Relaxed structures from a DFT study of the reaction ZnEt* → Zn* + Et* (further dissociation; following ZnEt2 → ZnEt* + Et*; the grafted Zn is bonded to two O of the surface) on bare anatase TiO2(101)

They can include metastable forms and reference structures, such as a clean host or a free molecule. Learned potentials proposed many of the starting structures, and made any amorphous part.

A slab (C4H10O96Ti48Zn), relaxed in r2SCAN+rVV10 with the first 36 atoms held:
159
Lattice="11.3252 0 0 0 10.2475 0 0 0 30" pbc="T T F"
O 3.773 1.525 6
O 7.548 1.525 6
O 11.323 1.525 6
O 1.885 6.649 6
O 5.661 6.649 6
O 9.436 6.649 6
O 1.886 3.627 6.66
O 5.661 3.627 6.66
O 9.436 3.627 6.66
O 3.773 8.751 6.66
O 7.548 8.751 6.66
O 11.323 8.751 6.66
Ti 3.774 3.12 6.878
Ti 7.549 3.12 6.878
Ti 11.324 3.12 6.878
Ti 1.886 8.243 6.878
Ti 5.661 8.243 6.878
Ti 9.436 8.243 6.878
Ti 3.773 0.345 7.408
Ti 7.548 0.345 7.408
Ti 11.323 0.345 7.408
O 3.773 5.083 7.402
O 7.548 5.083 7.402
O 11.323 5.083 7.402
Ti 1.885 5.469 7.408
Ti 5.66 5.469 7.408
Ti 9.435 5.469 7.408
O 1.886 10.207 7.402
O 5.661 10.207 7.402
O 9.436 10.207 7.402
O 3.773 2.171 8.378
O 7.549 2.171 8.378
O 11.324 2.171 8.378
O 1.886 7.295 8.378
O 5.661 7.295 8.378
O 9.436 7.295 8.378
O 7.549 10.164 9.447
O 1.884 5.036 9.464
O 5.659 5.039 9.451
O 9.437 5.039 9.454
O 3.774 10.165 9.453
O 11.323 10.166 9.451
Ti 3.768 1.667 10.319
Ti 7.551 1.672 10.319
Ti 11.324 1.671 10.32
Ti 1.886 6.768 10.311
Ti 5.66 6.8 10.315
Ti 9.44 6.793 10.322
O 1.884 2.069 10.377
O 5.66 2.069 10.37
O 9.436 2.071 10.373
O 0.001 7.19 10.371
O 3.774 7.19 10.372
O 7.548 7.191 10.367
O 3.773 3.563 10.949
O 7.547 3.564 10.947
O 1.887 8.69 10.938
O 5.661 8.687 10.939
O 9.438 8.687 10.938
O 11.322 3.563 10.954
Ti 1.884 3.936 11.046
Ti 5.658 3.944 10.984
Ti 9.437 3.953 10.997
Ti 0.007 9.07 10.988
Ti 3.765 9.069 10.995
Ti 7.551 9.072 10.983
O 0.002 0.61 11.844
O 3.764 0.613 11.848
O 7.55 0.606 11.839
O 1.89 5.739 11.85
O 5.667 5.734 11.844
O 9.436 5.736 11.847
O 1.885 3.534 12.994
O 5.649 3.529 12.959
O 9.435 3.537 12.968
O -0.001 8.657 12.955
O 3.776 8.655 12.959
O 7.549 8.651 12.952
Ti 3.761 0.192 13.804
Ti 7.555 0.191 13.8
Ti 11.321 0.196 13.802
Ti 1.89 5.283 13.796
Ti 5.661 5.338 13.781
Ti 9.443 5.318 13.817
O 1.885 0.58 13.889
O 5.658 0.582 13.851
O 9.435 0.572 13.865
O 0.002 5.697 13.866
O 3.78 5.704 13.855
O 7.549 5.698 13.865
O 7.552 2.074 14.406
O 11.312 2.073 14.425
O 1.889 7.206 14.424
O 5.664 7.194 14.436
O 9.438 7.196 14.429
O 3.775 2.06 14.49
Ti 5.661 2.453 14.46
Ti 9.437 2.476 14.492
Ti 0.013 7.592 14.477
Ti 3.76 7.588 14.489
Ti 7.555 7.598 14.477
Ti 1.878 2.431 14.631
O 5.661 4.233 15.35
O 3.773 9.35 15.343
O 7.546 9.352 15.341
O 11.321 9.35 15.346
O 9.442 4.231 15.366
O 1.918 4.278 15.374
O 5.76 1.994 16.422
O 9.416 1.985 16.439
O 0.002 7.105 16.422
O 3.763 7.111 16.44
O 7.562 7.108 16.432
O 1.776 2.059 16.483
Ti 1.862 3.781 17.317
Ti 5.668 3.873 17.278
O 5.674 9.351 17.344
Ti 9.444 3.81 17.407
O 0.004 4.186 17.45
O 3.79 4.242 17.379
O 7.543 4.183 17.425
Ti 7.548 8.931 17.381
Ti 3.772 8.957 17.354
Ti 11.313 8.961 17.364
O 9.417 9.331 17.363
O 1.884 9.36 17.395
Ti 5.681 1.027 17.903
Ti 9.426 1.034 17.94
Ti 0.016 6.182 17.934
Ti 7.561 6.166 17.936
Ti 3.75 6.193 17.974
O 3.814 0.53 18.115
O 1.884 5.692 18.142
O 5.675 5.665 18.115
O 7.536 0.531 18.2
O 11.28 0.53 18.156
O 9.439 5.657 18.15
Ti 1.895 0.909 18.264
O 9.431 2.636 18.817
O 2.17 2.737 18.844
O 5.45 2.654 18.806
O 3.791 7.818 18.798
O 7.538 7.766 18.804
O 11.312 7.788 18.787
Zn 3.829 3.452 19.678
C 1.875 0.378 20.301
H 1.787 9.53 20.271
H 4.045 5.921 20.493
H 0.932 0.781 20.685
H 3.999 0.432 20.77
C 3.762 4.953 20.931
H 1.6 5.237 20.877
C 3.048 0.814 21.152
H 3.115 1.912 21.215
C 2.396 5.077 21.608
H 4.551 4.769 21.669
H 2.964 0.477 22.191
H 2.139 4.172 22.161
H 2.361 5.913 22.311

A slab (C4H10O96Ti48Zn), relaxed in r2SCAN+rVV10 with the first 36 atoms held:
159
Lattice="11.3252 0 0 0 10.2475 0 0 0 30" pbc="T T F"
O 3.773 1.525 6
O 7.548 1.525 6
O 11.323 1.525 6
O 1.885 6.649 6
O 5.661 6.649 6
O 9.436 6.649 6
O 1.886 3.627 6.66
O 5.661 3.627 6.66
O 9.436 3.627 6.66
O 3.773 8.751 6.66
O 7.548 8.751 6.66
O 11.323 8.751 6.66
Ti 3.774 3.12 6.878
Ti 7.549 3.12 6.878
Ti 11.324 3.12 6.878
Ti 1.886 8.243 6.878
Ti 5.661 8.243 6.878
Ti 9.436 8.243 6.878
Ti 3.773 0.345 7.408
Ti 7.548 0.345 7.408
Ti 11.323 0.345 7.408
O 3.773 5.083 7.402
O 7.548 5.083 7.402
O 11.323 5.083 7.402
Ti 1.885 5.469 7.408
Ti 5.66 5.469 7.408
Ti 9.435 5.469 7.408
O 1.886 10.207 7.402
O 5.661 10.207 7.402
O 9.436 10.207 7.402
O 3.773 2.171 8.378
O 7.549 2.171 8.378
O 11.324 2.171 8.378
O 1.886 7.295 8.378
O 5.661 7.295 8.378
O 9.436 7.295 8.378
O 9.438 5.04 9.445
O 1.886 5.039 9.46
O 5.66 5.042 9.45
O 0 10.165 9.452
O 3.774 10.16 9.465
O 7.546 10.164 9.451
Ti 3.769 1.649 10.311
Ti 0.006 1.671 10.322
Ti 7.547 1.682 10.31
Ti 1.887 6.765 10.313
Ti 5.653 6.797 10.319
Ti 9.443 6.798 10.318
O 1.888 2.064 10.38
O 5.66 2.065 10.375
O 9.435 2.067 10.367
O 3.773 7.193 10.376
O 7.548 7.195 10.367
O 11.324 7.193 10.37
O 3.776 3.565 10.94
O 7.547 3.564 10.933
O 11.324 3.563 10.941
O 1.885 8.69 10.948
O 9.436 8.686 10.946
Ti 1.893 3.937 11.048
Ti 5.65 3.949 10.987
Ti 9.44 3.947 10.978
O 5.661 8.686 10.953
Ti 0.01 9.073 10.991
Ti 3.762 9.056 11.04
Ti 7.548 9.065 10.978
O 0 0.612 11.849
O 7.555 0.613 11.844
O 1.892 5.743 11.848
O 5.655 5.738 11.845
O 9.434 5.729 11.837
O 3.768 0.613 11.854
O 9.436 3.526 12.949
O 1.889 3.541 12.978
O 5.664 3.539 12.954
O 0.006 8.661 12.957
O 3.769 8.659 13
O 7.542 8.662 12.961
Ti 0.007 0.196 13.81
Ti 3.768 0.169 13.784
Ti 7.545 0.23 13.761
O 5.663 0.588 13.848
Ti 1.885 5.273 13.808
Ti 5.645 5.323 13.801
Ti 9.453 5.316 13.792
O 7.547 5.707 13.848
O 1.89 0.554 13.909
O 9.429 0.563 13.878
O 3.776 5.707 13.884
O 11.322 5.695 13.855
O 3.776 2.082 14.426
O 7.55 2.076 14.42
O 11.319 2.07 14.417
O 1.881 7.205 14.439
O 9.439 7.197 14.393
Ti 7.551 7.566 14.443
Ti 5.639 2.469 14.469
Ti 9.442 2.472 14.47
O 5.667 7.182 14.481
Ti 0.016 7.593 14.472
Ti 1.894 2.432 14.628
Ti 3.76 7.547 14.617
O 5.652 4.235 15.347
O 9.43 4.221 15.339
O 1.882 4.268 15.363
O 11.308 9.345 15.357
O 3.844 9.396 15.382
O 7.5 9.369 15.367
O 5.67 2.002 16.412
O 9.457 1.969 16.434
O 7.66 7.125 16.406
O 11.293 7.095 16.416
O 1.871 2.033 16.46
O 3.71 7.176 16.493
Ti 7.578 9.001 17.238
Ti 5.646 3.853 17.348
O 7.556 4.209 17.348
Ti 3.682 8.958 17.281
Ti 1.846 3.692 17.357
Ti 9.459 3.77 17.364
O 3.757 4.221 17.409
O 11.296 4.172 17.371
Ti 11.32 8.933 17.374
O 1.863 9.325 17.416
O 9.416 9.291 17.406
O 5.684 9.272 17.545
Ti 7.618 6.1 17.848
Ti 9.44 1.033 17.949
Ti 5.633 1.071 17.918
Ti 11.3 6.154 17.917
O 7.553 0.531 18.105
O 3.794 0.573 18.061
O 5.708 5.712 18.085
O 11.277 0.496 18.204
O 9.437 5.625 18.181
O 1.802 5.652 18.176
Ti 3.625 6.001 18.177
Ti 1.878 0.928 18.404
O 9.412 2.629 18.808
O 5.665 2.67 18.779
O 11.302 7.754 18.789
O 1.866 2.696 18.875
O 7.475 7.707 18.858
O 3.835 7.876 18.868
Zn 5.65 7.791 19.201
H 3.846 4.413 20.238
C 2.061 0.167 20.34
C 3.848 5.51 20.252
H 1.836 9.343 20.298
H 4.187 10.116 20.599
H 5.977 5.64 20.704
H 2.9 5.849 20.681
H 1.223 0.671 20.841
C 3.373 0.451 21.05
H 3.653 1.506 20.984
C 5.016 6.026 21.059
H 5.052 7.142 21.086
H 3.341 0.184 22.112
H 4.963 5.778 22.125

A slab (C4H10O96Ti48Zn), relaxed in r2SCAN+rVV10 with the first 36 atoms held:
159
Lattice="11.3252 0 0 0 10.2475 0 0 0 30" pbc="T T F"
O 3.773 1.525 6
O 7.548 1.525 6
O 11.323 1.525 6
O 1.885 6.649 6
O 5.661 6.649 6
O 9.436 6.649 6
O 1.886 3.627 6.66
O 5.661 3.627 6.66
O 9.436 3.627 6.66
O 3.773 8.751 6.66
O 7.548 8.751 6.66
O 11.323 8.751 6.66
Ti 3.774 3.12 6.878
Ti 7.549 3.12 6.878
Ti 11.324 3.12 6.878
Ti 1.886 8.243 6.878
Ti 5.661 8.243 6.878
Ti 9.436 8.243 6.878
Ti 3.773 0.345 7.408
Ti 7.548 0.345 7.408
Ti 11.323 0.345 7.408
O 3.773 5.083 7.402
O 7.548 5.083 7.402
O 11.323 5.083 7.402
Ti 1.885 5.469 7.408
Ti 5.66 5.469 7.408
Ti 9.435 5.469 7.408
O 1.886 10.207 7.402
O 5.661 10.207 7.402
O 9.436 10.207 7.402
O 3.773 2.171 8.378
O 7.549 2.171 8.378
O 11.324 2.171 8.378
O 1.886 7.295 8.378
O 5.661 7.295 8.378
O 9.436 7.295 8.378
O 7.548 10.17 9.445
O 11.324 10.17 9.445
O 1.889 5.032 9.467
O 5.658 5.032 9.467
O 9.436 5.037 9.454
O 3.773 10.171 9.451
Ti 0 1.676 10.317
Ti 3.774 1.676 10.321
Ti 7.547 1.676 10.316
Ti 1.889 6.771 10.311
Ti 5.658 6.77 10.311
Ti 9.436 6.794 10.322
O 1.886 2.074 10.377
O 5.661 2.074 10.377
O 9.436 2.073 10.372
O 0.001 7.187 10.367
O 3.774 7.186 10.375
O 7.546 7.187 10.367
O 1.888 8.689 10.926
O 5.659 8.69 10.926
O 9.436 8.688 10.924
O 3.773 3.562 10.972
O 7.549 3.563 10.96
O 11.324 3.563 10.96
Ti 1.886 3.938 11.047
Ti 5.661 3.938 11.048
Ti 9.436 3.954 10.996
Ti 0.006 9.066 10.974
Ti 3.773 9.07 10.982
Ti 7.54 9.065 10.974
O 0.006 0.611 11.84
O 3.774 0.621 11.848
O 7.541 0.611 11.84
O 9.436 5.736 11.847
O 1.882 5.735 11.852
O 5.665 5.736 11.852
O 3.774 8.674 12.944
O 7.548 8.658 12.933
O 11.324 8.658 12.934
O 1.887 3.532 13.015
O 5.66 3.533 13.014
O 9.436 3.536 12.967
Ti 0 0.207 13.783
Ti 3.774 0.215 13.798
Ti 7.547 0.207 13.783
Ti 1.892 5.29 13.797
Ti 5.654 5.29 13.796
Ti 9.436 5.322 13.818
O 3.773 5.711 13.838
O 1.888 0.596 13.89
O 5.659 0.595 13.89
O 9.436 0.579 13.86
O 0.003 5.686 13.867
O 7.543 5.686 13.867
O 7.553 2.075 14.435
O 11.319 2.074 14.436
O 1.886 7.209 14.407
O 5.661 7.209 14.407
O 9.436 7.197 14.403
Ti 0.012 7.589 14.444
Ti 3.774 7.593 14.446
Ti 7.535 7.59 14.445
O 3.774 2.061 14.529
Ti 9.436 2.477 14.484
Ti 1.883 2.436 14.637
Ti 5.665 2.435 14.639
O 0.012 9.341 15.317
O 7.535 9.341 15.317
O 3.773 9.355 15.332
O 9.436 4.236 15.366
O 1.94 4.29 15.399
O 5.607 4.289 15.399
O 9.436 1.998 16.426
O 3.773 7.124 16.394
O 7.56 7.096 16.405
O 11.312 7.096 16.405
O 1.782 2.075 16.518
O 5.766 2.075 16.518
Ti 1.824 3.818 17.314
Ti 5.721 3.819 17.314
Ti 7.581 8.92 17.309
Ti 11.29 8.919 17.308
Ti 3.773 8.975 17.32
O 9.436 9.3 17.288
Ti 9.435 3.817 17.395
O 7.554 4.196 17.437
O 11.317 4.196 17.436
O 1.874 9.342 17.363
O 5.672 9.342 17.363
O 3.773 4.19 17.531
Ti 9.436 1.041 17.917
Ti 0.002 6.187 17.932
Ti 3.773 6.201 17.902
Ti 7.545 6.187 17.932
O 7.61 0.496 18.118
O 11.262 0.497 18.118
O 3.774 0.573 18.111
O 1.876 5.71 18.112
O 5.67 5.71 18.112
Ti 1.81 0.851 18.199
Ti 5.735 0.851 18.2
O 9.436 5.659 18.15
O 9.436 2.63 18.803
O 3.773 7.805 18.757
O 7.572 7.79 18.772
O 11.3 7.79 18.772
O 1.974 2.75 18.924
O 5.571 2.749 18.924
Zn 3.772 2.755 19.211
H 2.004 9.506 20.242
H 5.56 9.504 20.241
C 1.806 0.34 20.254
C 5.744 0.34 20.254
H 7.84 0.078 20.712
H 11.039 0.053 20.71
H 2.686 0.814 20.71
H 4.858 0.803 20.71
H 0.253 1.727 20.879
H 7.28 1.745 20.881
C 0.547 0.684 21.028
C 6.999 0.699 21.029
H 0.672 0.53 22.105
H 6.875 0.542 22.106

A slab (C4H10O96Ti48Zn), relaxed in r2SCAN+rVV10 with the first 36 atoms held:
159
Lattice="11.3252 0 0 0 10.2475 0 0 0 30" pbc="T T F"
O 3.773 1.525 6
O 7.548 1.525 6
O 11.323 1.525 6
O 1.886 6.649 6
O 5.661 6.649 6
O 9.436 6.649 6
O 1.886 3.627 6.66
O 5.661 3.627 6.66
O 9.436 3.627 6.66
O 3.773 8.751 6.66
O 7.548 8.751 6.66
O 11.323 8.751 6.66
Ti 3.774 3.12 6.878
Ti 7.549 3.12 6.878
Ti 11.324 3.12 6.878
Ti 1.886 8.243 6.878
Ti 5.661 8.243 6.878
Ti 9.436 8.243 6.878
Ti 3.773 0.345 7.408
Ti 7.548 0.345 7.408
Ti 11.323 0.345 7.408
O 3.773 5.083 7.402
O 7.548 5.083 7.402
O 11.324 5.083 7.402
Ti 1.885 5.469 7.408
Ti 5.66 5.469 7.408
Ti 9.435 5.469 7.408
O 1.886 10.207 7.402
O 5.661 10.207 7.402
O 9.436 10.207 7.402
O 3.774 2.171 8.378
O 7.549 2.171 8.378
O 11.324 2.171 8.378
O 1.886 7.295 8.378
O 5.661 7.295 8.378
O 9.436 7.295 8.378
O 1.886 5.035 9.464
O 5.658 5.042 9.451
O 9.439 5.042 9.453
O 3.774 10.166 9.451
O 7.548 10.162 9.456
O 11.322 10.166 9.451
Ti 7.553 1.644 10.31
Ti 3.771 1.675 10.32
Ti 11.323 1.673 10.32
Ti 1.885 6.776 10.312
Ti 5.663 6.807 10.31
Ti 9.436 6.795 10.322
O 1.886 2.071 10.374
O 5.661 2.071 10.369
O 9.438 2.07 10.371
O 0 7.189 10.373
O 3.773 7.19 10.374
O 7.548 7.191 10.373
O 7.549 3.568 10.944
O 11.324 3.563 10.95
O 1.886 8.689 10.934
O 5.658 8.688 10.941
O 9.439 8.688 10.941
O 3.773 3.563 10.953
Ti 1.884 3.937 11.033
Ti 5.67 3.94 10.98
Ti 9.43 3.949 10.992
Ti 0.003 9.071 10.986
Ti 3.766 9.074 10.987
Ti 7.551 9.063 11.041
O 0.009 0.61 11.846
O 3.764 0.616 11.845
O 7.552 0.615 11.839
O 5.673 5.741 11.843
O 9.429 5.738 11.849
O 1.884 5.734 11.851
O 1.882 3.53 13.005
O 5.652 3.545 12.957
O 9.45 3.539 12.957
O 3.769 8.665 12.954
O 7.549 8.66 12.975
O 11.324 8.656 12.953
Ti 7.562 0.142 13.8
Ti 3.768 0.201 13.802
Ti 11.319 0.199 13.801
O 5.66 0.586 13.842
Ti 1.888 5.29 13.788
Ti 9.436 5.321 13.811
Ti 5.665 5.359 13.758
O 3.773 5.714 13.845
O 1.888 0.582 13.889
O 9.443 0.571 13.857
O 0.004 5.685 13.882
O 7.543 5.684 13.902
O 7.556 2.091 14.376
O 11.322 2.066 14.448
Ti 5.683 2.442 14.441
O 1.881 7.207 14.415
O 5.655 7.202 14.427
O 9.439 7.193 14.422
O 3.78 2.059 14.482
Ti 9.427 2.47 14.471
Ti 0.006 7.591 14.468
Ti 3.759 7.594 14.467
Ti 1.889 2.427 14.613
Ti 7.552 7.561 14.633
O 0 9.342 15.346
O 3.777 9.361 15.347
O 5.612 4.248 15.357
O 9.439 4.221 15.357
O 1.955 4.274 15.389
O 7.544 9.395 15.36
O 5.791 2.009 16.393
O 9.391 1.971 16.415
O 3.736 7.128 16.41
O 11.303 7.097 16.428
O 1.829 2.043 16.502
O 7.551 7.15 16.465
Ti 5.72 3.921 17.225
Ti 1.822 3.788 17.294
Ti 11.27 8.915 17.347
Ti 3.778 8.978 17.349
Ti 9.432 3.809 17.374
O 7.55 4.191 17.419
O 11.324 4.176 17.399
Ti 7.557 8.8 17.376
O 5.669 9.328 17.367
O 9.42 9.297 17.369
O 1.872 9.352 17.399
O 3.783 4.147 17.547
Ti 5.763 0.988 17.837
Ti 9.384 1.029 17.915
Ti 0.01 6.168 17.945
Ti 3.75 6.194 17.914
O 5.637 5.687 18.022
O 3.825 0.592 18.086
O 1.876 5.678 18.124
O 7.554 0.524 18.189
O 11.25 0.509 18.166
Ti 1.779 0.864 18.199
O 9.473 5.618 18.21
Ti 7.572 6.04 18.406
O 5.608 2.602 18.839
O 9.433 2.629 18.788
O 3.78 7.792 18.778
O 11.317 7.77 18.795
O 1.969 2.731 18.897
O 7.55 7.804 18.89
Zn 3.795 2.689 19.205
H 2.007 9.498 20.238
C 1.988 0.347 20.262
H 7.585 4.198 20.29
C 7.317 5.26 20.327
H 5.195 4.877 20.518
H 4.116 0.521 20.696
H 1.034 0.665 20.695
H 8.117 5.792 20.862
H 5.653 6.532 20.924
C 5.973 5.489 20.996
C 3.151 0.88 21.068
H 3.16 1.993 21.106
H 3.114 0.61 22.129
H 5.978 5.216 22.057
